non-crystalline In–Ga–Zn oxide with [In]:[Ga]:[Zn] = 2:1:3, O atom (neighbours Zn at 1.92 Å (which has 4 O), Zn at 2.00 Å (4 O), Zn at 2.16 Å (4 O), In at 2.16 Å (5 O); 2.33 Å from the defect) at an O vacancy holding one H (charge +1; as H on metal; the missing O was bonded to 3 In and 1 Zn; nearest metals In at 2.0 Å, Zn at 2.3 Å, In at 2.4 Å, In at 2.5 Å and Zn at 2.8 Å)
functional: LAK ΔSCF on r²SCAN geometries
remark: not checked against measurements; a learned potential made the glass; without the cell's charged background, about 0.2 eV higher per unit of positive charge
core-level O 1s binding-energy shift (relative to its element's mean in the defect-free film): -0.36 eV

amorphous indium zinc oxide with an atomic In:Zn ratio of 2:1, O atom (of a hydroxyl; neighbours In at 2.25 Å (which has 6 O), In at 2.26 Å (5 O), In at 2.39 Å (6 O); H at 0.988 Å; 0.99 Å from the defect) at interstitial H (charge -1; as a hydroxyl; nearest metals In at 2.6 Å, In at 2.8 Å, In at 2.8 Å, In at 2.8 Å and In at 3.2 Å)
functional: LAK ΔSCF on r²SCAN geometries
remark: a learned potential made the glass; it may ionize in a larger cell; metals trap two of the electrons, and in HSE06 such forms are almost never as stable as charge +1; includes a lasting rearrangement of the glass; without the cell's charged background, about 0.2 eV higher per unit of positive charge
core-level O 1s binding-energy shift (relative to its element's mean in the defect-free film): 1.09 eV

o-phase Hf₀.₅Zr₀.₅O₂(100) on an amorphous SiO₂ layer, O atom (bonded to 2 Si at 1.69 to 1.74 Å, 1 Hf at 2.58 Å and 1 Zr at 2.61 Å; 3.3 Å from the defect's centre; 0.3 Å into the amorphous SiO2 from the interface) at an O vacancy with added Cl (charge +3; 0.5 Å into the amorphous SiO2 from the interface) in a stack
functional: r²SCAN ΔSCF on HSE06 geometries
remark: atoms' shifts narrowly missed their lab check; one small model of the interface; the alloy is an ordered stand-in; includes this model's interface dipole
core-level O 1s binding-energy shift (relative to the mean line inside the orthorhombic Hf0.5Zr0.5O2 without the defect): 3.15 eV

bare diamond(100), with symmetric dimers (2×1), O atom (in C2H5O; bonded to C, and to C of the surface) of reacted EtOH (split into C2H5O (on C) and H (on C)), coverage 0.99 per nm²
functional: r²SCAN ΔSCF on r²SCAN+rVV10 geometries
remark: not checked against measurements; other products may be lower
core-level O 1s binding-energy shift (relative to O bonded to H and C in gaseous EtOH): -0.87 eV
initial-state part of the O 1s shift (relative to O bonded to H and C in gaseous EtOH): 1.60 eV
final-state (screening) part of the O 1s shift (relative to O bonded to H and C in gaseous EtOH): -2.47 eV

amorphous indium gallium oxide with an atomic In:Ga ratio of 2:1, hydroxyl's O at interstitial H (charge -1; with two electrons trapped on metals)
functional: HSE06 ΔSCF on r²SCAN geometries
remark: a learned potential made the glass; without the cell's charged background, about 0.2 eV higher per unit of positive charge; most sites may ionize in a larger cell; some sites aren't minima in HSE06; some sites include a lasting rearrangement of the glass; most sites are probably less stable than at charge +1
core-level O 1s binding-energy shift (relative to its element's mean in the defect-free film, mean over 33 sites): 1.09 eV
core-level O 1s binding-energy shift (relative to its element's mean in the defect-free film, lowest of 33 sites): 0.15 eV
core-level O 1s binding-energy shift (relative to its element's mean in the defect-free film, highest of 33 sites): 2.10 eV
core-level O 1s binding-energy shift (relative to its element's mean in the defect-free film, mean over the 5 sites where it's bonded to 2 In): 0.76 eV
core-level O 1s binding-energy shift (relative to its element's mean in the defect-free film, mean over the 10 sites where it's bonded to 2 In and 1 Ga): 1.35 eV
core-level O 1s binding-energy shift (relative to its element's mean in the defect-free film, mean over the 14 sites where it's bonded to 3 In): 0.96 eV

amorphous In-Ga oxide (In:Ga = 1:1), O atom (neighbours Ga at 1.90 Å (which has 4 O), Ga at 1.97 Å (3 O), In at 2.13 Å (5 O), In at 2.24 Å (4 O); 3.14 Å from the defect) at an O vacancy holding one H (charge -1; as H on metal; the missing O was bonded to 1 In and 2 Ga; nearest metals Ga at 2.0 Å, Ga at 2.2 Å, In at 2.3 Å, In at 2.8 Å and In at 3.5 Å)
functional: LAK ΔSCF on r²SCAN geometries
remark: not checked against measurements; a learned potential made the glass; metals trap two of the electrons, and in HSE06 such forms are almost never as stable as charge +1; includes a lasting rearrangement of the glass; without the cell's charged background, about 0.2 eV higher per unit of positive charge
core-level O 1s binding-energy shift (relative to its element's mean in the defect-free film): 0.86 eV

hydroxylated anatase TiO₂(001) at a terminal OH coverage of 4.7 nm⁻², O atom (bonded to C and Hf) of intact adsorbed Hf(OMe)4, surface concentration Γ = 0.78 nm⁻²
functional: PBEsol ΔSCF on r²SCAN+rVV10 geometries
remark: not checked against measurements; the real surface's full reconstruction is left out
core-level O 1s binding-energy shift (relative to O bonded to C and Hf in gaseous Hf(OMe)4): 0.05 eV

SiO2 on 4H-SiC(1-100), O atom (bonded to 1 H at 1.00 Å, 1 C at 1.52 Å and 1 Si at 1.84 Å; bonded to the added H; 1.1 Å into the amorphous SiO2 from the interface) at interstitial H (charge +1; 1.3 Å into the amorphous SiO2 from the interface) in a stack
functional: PBEsol ΔSCF on HSE06 geometries
remark: atoms' shifts narrowly missed their lab check; one small model of the interface
core-level O 1s binding-energy shift (relative to the mean line inside the amorphous SiO2 without the defect): 2.52 eV
initial-state part of the O 1s shift (relative to the mean line inside the amorphous SiO2 without the defect): 3.39 eV
final-state (screening) part of the O 1s shift (relative to the mean line inside the amorphous SiO2 without the defect): -0.87 eV

amorphous In-Ga oxide (In:Ga = 1:2), O atom (of a hydroxyl; neighbours Ga at 1.90 Å (which has 4 O), Ga at 1.94 Å (4 O); H at 0.979 Å; 0.98 Å from the defect) at interstitial H (charge +1; as a hydroxyl; nearest metals Ga at 2.4 Å, Ga at 2.4 Å, Ga at 3.0 Å, Ga at 3.1 Å and In at 3.4 Å)
functional: LAK ΔSCF on r²SCAN geometries
remark: a learned potential made the glass; without the cell's charged background, about 0.2 eV higher per unit of positive charge
core-level O 1s binding-energy shift (relative to its element's mean in the defect-free film): 2.51 eV

o-phase Hf₀.₅Zr₀.₅O₂(100) on an amorphous Al₂O₃ layer, O atom (bonded to 1 Al at 1.77 Å, 1 Hf at 2.10 Å and 1 Zr at 2.10 Å; 4.8 Å from the defect's centre; 0.1 Å into the orthorhombic Hf0.5Zr0.5O2 from the interface) at interstitial O (charge -2; 3.4 Å into the amorphous Al2O3 from the interface) in a stack
functional: PBEsol ΔSCF on HSE06 geometries
remark: atoms' shifts narrowly missed their lab check; one small model of the interface; the alloy is an ordered stand-in; includes a wider rearrangement of the stack; a lower structure may be missing
core-level O 1s binding-energy shift (relative to the same atom without the defect): -0.32 eV
initial-state part of the O 1s shift (relative to the same atom without the defect): -0.34 eV
final-state (screening) part of the O 1s shift (relative to the same atom without the defect): 0.02 eV

pristine (0001) facet of hexagonal-phase La₂O₃, O atom (bonded to H and C, and to La of the surface; donating an H bond to O) of intact adsorbed iPrOH, surface concentration Γ = 0.83 nm⁻²
functional: PBEsol ΔSCF on r²SCAN+rVV10 geometries
remark: not checked against measurements; a little less sure, as it converged slowly
core-level O 1s binding-energy shift (relative to O bonded to H and C in gaseous iPrOH): -1.84 eV

amorphous SiO2 with 4.1 OH per nm², O atom (in C2H7O2Si; bonded to C and Si; accepting an H bond from O) of the adsorbed product of the step O-SiMe(OMe)2* + H2O → O-SiMe(OH)(OMe)* + MeOH (earlier: SiMe(OMe)3 binds at O-H and loses OMe as MeOH), coverage 0.69 per nm²
functional: PBEsol ΔSCF on r²SCAN+rVV10 geometries
remark: not checked against measurements; one small patch, and a learned potential made the glass; the surface is metastable, as it has a lower form; the product may have lower forms
core-level O 1s binding-energy shift (relative to O bonded to C and Si in gaseous SiMe(OMe)3): 0.34 eV

amorphous Ga-Zn oxide (Ga:Zn = 5:1), O atom (of a hydroxyl; neighbours Ga at 1.85 Å (which has 4 O), Zn at 2.12 Å (4 O); H at 0.982 Å; 0.98 Å from the defect) at interstitial H (charge +1; as a hydroxyl; nearest metals Ga at 2.3 Å, Zn at 2.4 Å, Zn at 2.8 Å, Ga at 3.0 Å and Ga at 3.3 Å)
functional: HSE06 ΔSCF on r²SCAN geometries
remark: a learned potential made the glass; without the cell's charged background, about 0.2 eV higher per unit of positive charge
core-level O 1s binding-energy shift (relative to its element's mean in the defect-free film): 1.12 eV

model 2 of an amorphous SiO₂ film on amorphous InGaZnO₄, O atom (bonded to 2 Ga at 1.96 to 2.09 Å, 1 Zn at 1.98 Å and 1 In at 2.08 Å; 2.5 Å from the defect's centre; 3.4 Å into the amorphous InGaZnO4 from the interface) at an O vacancy with 2 N in place of 2 O beside it (charge 0; 2.6 Å into the amorphous InGaZnO4 from the interface) in a stack
functional: HSE06 ΔSCF
remark: atoms' shifts narrowly missed their lab check; one small model of the interface; includes a wider rearrangement of the stack; atoms move off their sites
core-level O 1s binding-energy shift (relative to the mean line inside the amorphous InGaZnO4 without the defect): 0.08 eV

amorphous indium zinc oxide with an atomic In:Zn ratio of 5:1, O atom (neighbours Zn at 2.03 Å (which has 4 O), In at 2.12 Å (5 O), In at 2.20 Å (6 O), In at 2.38 Å (5 O); 3.1 Å from the defect) at an O vacancy holding one H (charge +1; as H on metal; the missing O was bonded to 3 In; nearest metals In at 1.9 Å, In at 2.0 Å, In at 2.1 Å, In at 3.6 Å and In at 3.7 Å)
functional: LAK ΔSCF on r²SCAN geometries
remark: not checked against measurements; a learned potential made the glass; without the cell's charged background, about 0.2 eV higher per unit of positive charge
core-level O 1s binding-energy shift (relative to its element's mean in the defect-free film): 0.21 eV

amorphous SiO2 on β-Ga2O3(001), O atom (bonded to 1 Si at 1.64 Å and 2 Ga at 1.94 to 1.96 Å; 0.6 Å into the β-Ga2O3 from the interface) in a stack
functional: HSE06 ΔSCF
remark: atoms' shifts narrowly missed their lab check; one small model of the interface
core-level O 1s binding-energy shift (relative to the mean line inside the β-Ga2O3): 0.34 eV

a-HfO₂ on a-InGaZn₄O₇, O atom (bonded to 3 Hf at 2.02 to 2.23 Å; 0.6 Å from the defect's centre; 3.7 Å into the amorphous HfO2 from the interface) at an O vacancy (charge +2; 3.7 Å into the amorphous HfO2 from the interface) in a stack
functional: PBEsol ΔSCF on HSE06 geometries
remark: atoms' shifts narrowly missed their lab check; one small model of the interface; includes a wider rearrangement of the stack; atoms move off their sites; the defect has rebonded away from its first site
core-level O 1s binding-energy shift (relative to the mean line inside the amorphous HfO2 without the defect): 0.57 eV
initial-state part of the O 1s shift (relative to the mean line inside the amorphous HfO2 without the defect): 0.56 eV
final-state (screening) part of the O 1s shift (relative to the mean line inside the amorphous HfO2 without the defect): 0.01 eV

(001)Si/HfO₂ structure, O atom (bonded to 1 H at 0.96 Å and 2 Hf at 2.11 to 2.19 Å; bonded to the added H; 2.3 Å into the amorphous HfO2 from the interface) at an O vacancy with added 2 H (charge +2; 1.4 Å into the amorphous HfO2 from the interface) in a stack
functional: r²SCAN ΔSCF on HSE06 geometries
remark: atoms' shifts narrowly missed their lab check; one small model of the interface; the passivant doesn't stay bonded at the defect
core-level O 1s binding-energy shift (relative to the same atom without the defect): 2.63 eV

amorphous HfO2 on amorphous SiO2, O atom (bonded to 1 Si at 1.67 Å and 2 Hf at 2.03 to 2.25 Å; 2.9 Å from the defect's centre; 0.2 Å into the amorphous SiO2 from the interface) at an O vacancy with added F (charge +1; 1.2 Å into the amorphous HfO2 from the interface) in a stack
functional: HSE06 ΔSCF
remark: atoms' shifts narrowly missed their lab check; one small model of the interface; includes a wider rearrangement of the stack
core-level O 1s binding-energy shift (relative to the same atom without the defect): 0.45 eV

rutile GeO₂ (P4₂/mnm), Sb on the Ge site adjacent to F on the O site, charge 0, atom: O with 2 Ge at 1.82 to 1.86 Å and 1 Sb at 2.05 Å, 2.1 Å from the defect
functional: HSE06 ΔSCF on r²SCAN geometries
remark: such values missed their lab check
core-level O 1s binding-energy shift (relative to the perfect crystal): -0.74 eV

amorphous Al2O3 on amorphous InGa3Zn2O8, O atom (bonded to 1 O at 1.46 Å and 2 Al at 1.87 to 1.90 Å; bonded to the added O; 3.4 Å into the amorphous Al2O3 from the interface) at interstitial O (charge 0; 2.9 Å into the amorphous Al2O3 from the interface) in a stack
functional: PBEsol ΔSCF on HSE06 geometries
remark: atoms' shifts narrowly missed their lab check; one small model of the interface; includes a wider rearrangement of the stack; a final state kept from drawing electrons into an empty level
core-level O 1s binding-energy shift (relative to the mean line inside the amorphous Al2O3 without the defect): 1.95 eV
initial-state part of the O 1s shift (relative to the mean line inside the amorphous Al2O3 without the defect): 2.40 eV
final-state (screening) part of the O 1s shift (relative to the mean line inside the amorphous Al2O3 without the defect): -0.45 eV

W(110)–monoclinic HfO₂(010)–W(110) junction with O added at an areal density of 5.6 nm⁻², O atom (bonded to 1 Hf at 2.06 Å and 3 W at 2.08 to 2.19 Å; 2.9 Å from the defect's centre; 1.3 Å outside the electrode's outer plane) at C on O's site (1.5 Å outside the electrode's outer plane) in a stack
functional: r²SCAN ΔSCF
remark: atoms' shifts narrowly missed their lab check; one small model of the interface; the shift's zero is unsure by a few tenths of an eV
core-level O 1s binding-energy shift (relative to the mean line 3 to 5.5 Å from the metal in the monoclinic HfO2(010) without the defect): 0.42 eV

amorphous In-Ga-Zn oxide (In:Ga:Zn = 2:3:1), O atom (of a hydroxyl; neighbours Ga at 1.90 Å (which has 5 O), In at 2.22 Å (6 O), In at 2.54 Å (4 O); H at 0.977 Å; 0.98 Å from the defect) at interstitial H (charge -1; as a hydroxyl; nearest metals Ga at 2.3 Å, In at 2.7 Å, In at 2.8 Å, In at 3.1 Å and Ga at 3.2 Å)
functional: r²SCAN ΔSCF
remark: a learned potential made the glass; it may ionize in a larger cell; metals trap two of the electrons, and in HSE06 such forms are almost never as stable as charge +1; without the cell's charged background, about 0.2 eV higher per unit of positive charge
core-level O 1s binding-energy shift (relative to its element's mean in the defect-free film): 1.67 eV

a-ZrO₂ on a-Al₂O₃, O atom (bonded to 3 Zr at 2.07 to 2.19 Å; 1.6 Å from the defect's centre; 2.6 Å into the amorphous ZrO2 from the interface) at an O vacancy (charge +2; 4.1 Å into the amorphous ZrO2 from the interface) in a stack
functional: PBEsol ΔSCF on HSE06 geometries
remark: atoms' shifts narrowly missed their lab check; one small model of the interface; includes a wider rearrangement of the stack
core-level O 1s binding-energy shift (relative to the same atom without the defect): 0.31 eV
initial-state part of the O 1s shift (relative to the same atom without the defect): 0.32 eV
final-state (screening) part of the O 1s shift (relative to the same atom without the defect): -0.01 eV

bare (-111) surface of monoclinic ZrO₂, O atom (in C3H5O2; bonded to C, and to Zr of the surface; one of 2 alike) of reacted EtCOOH (split into C3H5O2 (on Zr) and H (on O)), surface concentration Γ = 0.75 nm⁻²
functional: PBEsol ΔSCF on r²SCAN+rVV10 geometries
remark: not checked against measurements; other products may be lower
core-level O 1s binding-energy shift (relative to O bonded to C in gaseous EtCOOH): -1.15 eV

bare monoclinic HfO2(001), O atom (in C3H7O; bonded to C, and to Hf of the surface; accepting an H bond from O) of reacted iPrOH (split into C3H7O (on Hf) and H (on O)), coverage 0.95 per nm²
functional: r²SCAN ΔSCF on r²SCAN+rVV10 geometries
remark: not checked against measurements; the surface is metastable, as it has a lower form; other products may be lower
core-level O 1s binding-energy shift (relative to O bonded to H and C in gaseous iPrOH): -1.85 eV
initial-state part of the O 1s shift (relative to O bonded to H and C in gaseous iPrOH): 0.73 eV
final-state (screening) part of the O 1s shift (relative to O bonded to H and C in gaseous iPrOH): -2.58 eV

HfZrO₄ (Pc), native O interstitial adjacent to Ta on the Hf site, polar orthorhombic phase, Hf and Zr in alternate (001) planes, charge -1, atom: O with 1 Ta at 2.04 Å, 2 Zr at 2.10 to 2.12 Å and 5 O at 2.29 to 2.52 Å, part of the defect
functional: PBEsol ΔSCF on r²SCAN geometries
remark: such values missed their lab check
core-level O 1s binding-energy shift (relative to the mean over O's sites in the perfect crystal): -0.64 eV

alpha-Al₂O₃, missing O atom adjacent to La on the Al site, charge +2, atom: O with 5 Al at 1.90 to 2.21 Å, 2.0 Å from the defect
functional: HSE06 ΔSCF on r²SCAN geometries
remark: such values missed their lab check
core-level O 1s binding-energy shift (relative to the perfect crystal): 1.22 eV

SiO2 on Ge(001), O atom (bonded to 1 P at 1.61 Å and 1 Si at 1.64 Å with an angle of 140°; bonded to the added P; 0.8 Å into the amorphous SiO2 from the interface) at a Ge dangling bond (backed by two Ge and one O) with P in place of the Ge (charge 0; 0.6 Å into the Ge from the interface) in a stack
functional: r²SCAN ΔSCF on HSE06 geometries
remark: atoms' shifts narrowly missed their lab check; one small model of the interface
core-level O 1s binding-energy shift (relative to the same atom without the defect): 0.95 eV

(001)Ge/GeO₂ structure, O atom (bonded to 1 H at 0.96 Å and 1 Ge at 1.74 Å with an angle of 117°; bonded to the added H; 1.9 Å into the amorphous GeO2 from the interface) at interstitial H (charge 0; spin moment 1 μB; 2.4 Å into the amorphous GeO2 from the interface) in a stack
functional: r²SCAN ΔSCF on HSE06 geometries
remark: atoms' shifts narrowly missed their lab check; one small model of the interface; the mean of any spin-split line; the H stays a proton, with its electrons on the stack's own atoms
core-level O 1s binding-energy shift (relative to the same atom without the defect): 1.15 eV

TiN(001)/a-Al₂O₃/TiN(001) MIM structure with 5.2 added oxygen atoms per nm², O atom (bonded to 1 Si at 1.71 Å and 2 Al at 2.00 Å; bonded to the added Si; 3.8 Å into the amorphous Al2O3 from the electrode's outer plane) at Si on Al's site (2.2 Å into the amorphous Al2O3 from the electrode's outer plane) in a stack
functional: LAK ΔSCF on r²SCAN geometries
remark: atoms' shifts narrowly missed their lab check; one small model of the interface; the stack has a lower, rebuilt form
core-level O 1s binding-energy shift (relative to the same atom without the defect): 0.68 eV

(001)-oriented monoclinic HfO₂ between (001)-oriented Ti₃AlC electrodes, O atom (bonded to 1 Al at 1.82 Å and 2 Hf at 2.06 to 2.10 Å; bonded to the added Al; 1.8 Å into the monoclinic HfO2(001) from the electrode's outer plane) at Al on Ti's site (in the electrode's outer plane) in a stack
functional: PBEsol ΔSCF on r²SCAN geometries
remark: atoms' shifts narrowly missed their lab check; one small model of the interface; the stack's own moments are left out
core-level O 1s binding-energy shift (relative to the same atom without the defect): 0.10 eV
initial-state part of the O 1s shift (relative to the same atom without the defect): -0.06 eV
final-state (screening) part of the O 1s shift (relative to the same atom without the defect): 0.16 eV